Formula  Symmetry  Case  Functional  Remark  Result
bixbyite O3Y2  -  Cu_{Y} defect, Y site with O coordination number 6 and average bond distance 2.28 Å, supercell moment 1 μB for charge -1, 0 μB for charge -2  r²SCAN  it has rearranged away from the named sites; the host also self-traps holes; such energies were too low in their lab check  vertical emission energy for radiative hole capture at charge state -2 1.25 eV; vertical hole photoionization energy of the defect in charge state -1 4.15 eV
monoclinic HfO2  P2_1/c, No. 14  C_{O}–Vac_{O} pair, O sites with 3 Hf ligands, mean bond length 2.08 Å, and 3 Hf ligands, mean bond length 2.08 Å, net spin moment 1 μB when the charge is +3 and 0 μB when it is +2, metastable geometry at charge +2  DD-r2SCAN  it has rearranged away from the named sites; one charge is never the lowest (negative U); such values missed their lab check  vertical emission energy for recombination of a conduction band electron with the defect in charge state +3 2.05 eV; vertical optical ionization energy, electron to the conduction band, initial charge state +2 4.49 eV